GGA-PBEsol run on cubic PtAu7 (Fm-3m), neutral gold antisite on the platinum site, supercell size: 32 atoms finished: density of states within about 0.4 eV of the Fermi energy = 0.285 states/eV per atom
GGA-PBEsol run on monoclinic IrSi (P21/c), (100) face, 16.8 Å thick film finished: density of states within about 0.2 eV of the Fermi energy = 0.344 states/eV per atom
PBEsol+DMFT run on trigonal LiZrMn2Se6 (P-3m1) finished: long-time d-shell moment in the paramagnet (maximum over sites) = 3.482 μB, maximum instantaneous local moment of a d shell = 3.674 μB
GGA-PBEsol run on tetragonal CsAlTe2 (I4/mcm), (100) face, 13.4 Å thick film finished: specific surface energy = 0.18 J m⁻²
HSE run on rhombohedral InGa3Al4P8 (R3m), germanium-for-aluminum substitution (site 2 of 4), site fraction 1/12 finished: calculated electronic gap between occupied and empty levels = 0.000 eV
GGA-PBEsol run on trigonal Rb2LiCrI6 (P-3m1), (10-10) face, 13.6 Å thick film finished: specific surface energy = 0.07 J m⁻²
r²SCAN run on tetragonal HfNi4P2 (P42/mnm) finished: density of states within about 0.4 eV of the Fermi energy = 0.646 states/eV per atom
HISS+SOC run on tetragonal In5AsSb4 (I-4) finished: calculated direct gap E_g,dir = 0.296 eV